Calculated properties

At the Boltzmann equation in the hybrid HSE06, with Cu's mass set to 6.9 level, chalcopyrite-type CuPN2 (temperature: 300, mass of: Cu, mass: 6.9) shows an average lattice thermal conductivity at 300 K from the Boltzmann transport equation (HSE06, mass of one element changed) of 37.91 W m-1 K-1, a maximum directional κ_lat at T = 300 K from the phonon BTE with HSE06 force constants and an artificial mass for one element of 47.02 W m-1 K-1, a lattice thermal conductivity along the least conductive direction at 300 K (BTE, HSE06, atomic mass of one element changed) of 33.35 W m-1 K-1, a lattice thermal conductivity anisotropy ratio κ_max/κ_min at 300 K (BTE, HSE06, one element's mass changed) of 1.41, an isotopically pure κ_lat at 300 K (orientational average, phonon BTE, HSE06, mass substitution on one element) of 38.05 W m-1 K-1 and a phonon ⟨Γ/ω⟩ at 300 K (HSE06, BTE, modified mass for one element) of 0.84 %. At the Boltzmann equation in the hybrid HSE06, with Al's mass set to 69.7 level, HgAl2SnP4 (space group I-4) (temperature: 300, grain: 50, mass of: Al, mass: 69.7) shows an average lattice thermal conductivity at 300 K from the Boltzmann transport equation (HSE06, mass of one element changed) of 12.31 W m-1 K-1, a maximum directional κ_lat at T = 300 K from the phonon BTE with HSE06 force constants and an artificial mass for one element of 12.84 W m-1 K-1, a lattice thermal conductivity along the least conductive direction at 300 K (BTE, HSE06, atomic mass of one element changed) of 11.24 W m-1 K-1, a lattice thermal conductivity anisotropy ratio κ_max/κ_min at 300 K (BTE, HSE06, one element's mass changed) of 1.14, an isotopically pure κ_lat at 300 K (orientational average, phonon BTE, HSE06, mass substitution on one element) of 12.77 W m-1 K-1 and a phonon ⟨Γ/ω⟩ at 300 K (HSE06, BTE, modified mass for one element) of 0.46 %. At the Boltzmann equation in the hybrid HSE06, with Mg's mass set to 58.7 level, MgNiO2 (space group R-3m) (temperature: 300, grain: 20, mass of: Mg, mass: 58.7) (remark: without scattering by spins) shows an average lattice thermal conductivity at 300 K from the Boltzmann transport equation (HSE06, mass of one element changed) of 24.47 W m-1 K-1, a maximum directional κ_lat at T = 300 K from the phonon BTE with HSE06 force constants and an artificial mass for one element of 24.98 W m-1 K-1, a lattice thermal conductivity along the least conductive direction at 300 K (BTE, HSE06, atomic mass of one element changed) of 24.22 W m-1 K-1, a lattice thermal conductivity anisotropy ratio κ_max/κ_min at 300 K (BTE, HSE06, one element's mass changed) of 1.03, an isotopically pure κ_lat at 300 K (orientational average, phonon BTE, HSE06, mass substitution on one element) of 25.44 W m-1 K-1 and an a-axis lattice thermal conductivity at 300 K (BTE, HSE06, atomic mass of one element modified) of 24.22 W m-1 K-1. According to Boltzmann equation in the hybrid HSE06, with In's mass set to 69.7, famatinite-type InGa3N4 (temperature: 300, mass of: In, mass: 69.7) has an average lattice thermal conductivity at 300 K from the Boltzmann transport equation (HSE06, mass of one element changed) of 128.84 W m-1 K-1, a maximum directional κ_lat at T = 300 K from the phonon BTE with HSE06 force constants and an artificial mass for one element of 131.34 W m-1 K-1, a lattice thermal conductivity along the least conductive direction at 300 K (BTE, HSE06, atomic mass of one element changed) of 123.86 W m-1 K-1, a lattice thermal conductivity anisotropy ratio κ_max/κ_min at 300 K (BTE, HSE06, one element's mass changed) of 1.06, an isotopically pure κ_lat at 300 K (orientational average, phonon BTE, HSE06, mass substitution on one element) of 151.88 W m-1 K-1 and a phonon ⟨Γ/ω⟩ at 300 K (HSE06, BTE, modified mass for one element) of 0.20 %. At the Boltzmann equation in the hybrid HSE06, with Na's mass set to 85.5 level, Na2PtO2 (space group Immm) (temperature: 300, mass of: Na, mass: 85.5) shows an average lattice thermal conductivity at 300 K from the Boltzmann transport equation (HSE06, mass of one element changed) of 11.75 W m-1 K-1, a maximum directional κ_lat at T = 300 K from the phonon BTE with HSE06 force constants and an artificial mass for one element of 24.13 W m-1 K-1, a lattice thermal conductivity along the least conductive direction at 300 K (BTE, HSE06, atomic mass of one element changed) of 5.50 W m-1 K-1, a lattice thermal conductivity anisotropy ratio κ_max/κ_min at 300 K (BTE, HSE06, one element's mass changed) of 4.38, an isotopically pure κ_lat at 300 K (orientational average, phonon BTE, HSE06, mass substitution on one element) of 11.79 W m-1 K-1 and a phonon ⟨Γ/ω⟩ at 300 K (HSE06, BTE, modified mass for one element) of 1.64 %. At the Boltzmann equation in the hybrid HSE06, with Rb's mass set to 144 level, Rb3Ca2Mo2O8(AsO4) (space group C2/c) (temperature: 300, mass of: Rb, mass: 144.0) shows an average lattice thermal conductivity at 300 K from the Boltzmann transport equation (HSE06, mass of one element changed) of 0.73 W m-1 K-1, a maximum directional κ_lat at T = 300 K from the phonon BTE with HSE06 force constants and an artificial mass for one element of 0.90 W m-1 K-1, a lattice thermal conductivity along the least conductive direction at 300 K (BTE, HSE06, atomic mass of one element changed) of 0.58 W m-1 K-1, a lattice thermal conductivity anisotropy ratio κ_max/κ_min at 300 K (BTE, HSE06, one element's mass changed) of 1.56, an isotopically pure κ_lat at 300 K (orientational average, phonon BTE, HSE06, mass substitution on one element) of 0.73 W m-1 K-1 and a phonon ⟨Γ/ω⟩ at 300 K (HSE06, BTE, modified mass for one element) of 4.92 %. At the Boltzmann equation in the hybrid HSE06, with Sc's mass set to 138.9 level, zircon-type scandium orthovanadate (space group I4_1/amd) (temperature: 300, mass of: Sc, mass: 138.9) shows an average lattice thermal conductivity at 300 K from the Boltzmann transport equation (HSE06, mass of one element changed) of 2.67 W m-1 K-1, a maximum directional κ_lat at T = 300 K from the phonon BTE with HSE06 force constants and an artificial mass for one element of 2.71 W m-1 K-1, a lattice thermal conductivity along the least conductive direction at 300 K (BTE, HSE06, atomic mass of one element changed) of 2.64 W m-1 K-1, a lattice thermal conductivity anisotropy ratio κ_max/κ_min at 300 K (BTE, HSE06, one element's mass changed) of 1.03, an isotopically pure κ_lat at 300 K (orientational average, phonon BTE, HSE06, mass substitution on one element) of 2.67 W m-1 K-1 and a phonon ⟨Γ/ω⟩ at 300 K (HSE06, BTE, modified mass for one element) of 4.55 %.